According to TASK, HfZr₄Se₁₀ in P3̄m1, #164 has a hole mass (harmonic mean over directions) of 0.642 m_e.

According to r2SCAN+D3(BJ)-ATM, BaSrLaNbO₆ in Cm, #8 (remark: doubtful) has a hole mass (harmonic mean over directions) of 3.234 m_e.

According to LDA, NaLiSeO₄ in I4̄, #82 (remark: doubtful: it relaxed to a cell whose proportions differ from the given one's by over 8%) has a hole mass (harmonic mean over directions) of 5.115 m_e, a shear modulus (Hill average) of 5.35 GPa, a Young's modulus (Hill average) of 15.28 GPa, an elastic constant C11 of 58.93 GPa and an elastic constant C12 of 42.03 GPa.

At the r2SCAN+SOC level, AgAuCuNbTe₄ in P222, #16 shows a hole mass (harmonic mean over directions) of 0.400 m_e.